Calculated properties

CrMnGaC (P63mc) by r2SCAN → total magnetic moment per atom 0.00 μB/atom
Cu<sub>2</sub>SF (Imma, orthorhombic) by r2SCAN → total magnetic moment per atom 0.00 μB/atom
Mn<sub>5</sub>Rh (Amm2, orthorhombic) by r2SCAN → total magnetic moment per atom 0.00 μB/atom
C<sub>18</sub>H<sub>14</sub>CuN<sub>8</sub>O<sub>8</sub>S<sub>2</sub> (P-1, triclinic) by r²SCAN+rVV10 → total magnetic moment per atom 0.02 μB/atom
tetragonal LaScMg2 (P4/mmm) by r2SCAN → total magnetic moment per atom 0.00 μB/atom
Cu<sub>3</sub>MgCr<sub>8</sub>Se<sub>16</sub> (R3m, rhombohedral) by r2SCAN → total magnetic moment per atom 0.77 μB/atom
Li<sub>3</sub>Y<sub>2</sub>PaS<sub>6</sub> (C2/m, monoclinic) by r2SCAN → total magnetic moment per atom 0.00 μB/atom
Ta<sub>6</sub>Mn<sub>5</sub>Fe (Immm, orthorhombic) by r2SCAN → total magnetic moment per atom 0.00 μB/atom
K<sub>3</sub>Cu<sub>2</sub>PuCl<sub>9</sub> (C2/m, monoclinic) by r²SCAN+U+rVV10 → total magnetic moment per atom 0.27 μB/atom
BaNi<sub>4</sub>As<sub>2</sub> (Cmmm, orthorhombic) by r2SCAN → total magnetic moment per atom 0.00 μB/atom
LiCrP<sub>2</sub>Se<sub>6</sub> (C2, monoclinic) by r²SCAN+rVV10 → total magnetic moment per atom 0.30 μB/atom
BaEuSiS<sub>4</sub> (P2<sub>1</sub>/m, monoclinic) by r²SCAN+rVV10 → total magnetic moment per atom 1.00 μB/atom
NiCoGeO<sub>4</sub> (P4<sub>1</sub>22, tetragonal) by r²SCAN+U → total magnetic moment per atom 0.00 μB/atom
Sr<sub>5</sub>Ge<sub>2</sub>Bi<sub>2</sub> (Cmce, orthorhombic) by r²SCAN+rVV10 → total magnetic moment per atom 0.00 μB/atom
Zr<sub>6</sub>Fe<sub>2</sub>In (Immm, orthorhombic) by r2SCAN → total magnetic moment per atom 0.00 μB/atom
Li2SnVBr6 (R3) by r²SCAN+U+rVV10 → total magnetic moment per atom 0.00 μB/atom
Nb<sub>3</sub>Mn<sub>3</sub>C (I4<sub>1</sub>md, tetragonal) by r2SCAN → total magnetic moment per atom 0.32 μB/atom
Ba<sub>2</sub>Hg<sub>3</sub>Pd<sub>7</sub>O<sub>14</sub> (C2/m, monoclinic) by r2SCAN → total magnetic moment per atom 0.01 μB/atom
Sr2BiMnS5 (Cmc21) by r2SCAN → total magnetic moment per atom 0.00 μB/atom
Zr<sub>4</sub>PdSi (P4/mcc, tetragonal) by r2SCAN → total magnetic moment per atom 0.00 μB/atom
Ti<sub>3</sub>Fe<sub>2</sub>Ga<sub>3</sub> (P-62m, hexagonal) by r2SCAN → total magnetic moment per atom 0.22 μB/atom
Y12Ni6Ag (Im-3) by r2SCAN → total magnetic moment per atom 0.19 μB/atom
Y2CoAl (P4/mmm) by r2SCAN → total magnetic moment per atom 0.00 μB/atom
Rb<sub>4</sub>Y<sub>3</sub>PaSe<sub>8</sub> (R-3m, rhombohedral) by r²SCAN+rVV10 → total magnetic moment per atom 0.11 μB/atom
Hf<sub>3</sub>FeSn (P2<sub>1</sub>/m, monoclinic) by r2SCAN → total magnetic moment per atom 0.00 μB/atom
MnFe2(PO4)2·2H2O (P-1) by r²SCAN+U → total magnetic moment per atom 0.00 μB/atom
monoclinic In3UBr2Cl6 (C2/m) by r²SCAN+U → total magnetic moment per atom 0.00 μB/atom
K<sub>3</sub>Y<sub>2</sub>PaTe<sub>6</sub> (C2/m, monoclinic) by r²SCAN+rVV10 → total magnetic moment per atom 0.16 μB/atom
BaNi<sub>2</sub>Cu (R-3m, rhombohedral) by r2SCAN → total magnetic moment per atom 0.00 μB/atom
RbUGeO<sub>5</sub> (C2/c, monoclinic) by r²SCAN+U → total magnetic moment per atom 0.00 μB/atom
BaCa<sub>2</sub>Mg (P4/mmm, tetragonal) by r2SCAN → total magnetic moment per atom 0.00 μB/atom
Ti3Ta2Nb3 (Immm) by r2SCAN → total magnetic moment per atom 0.00 μB/atom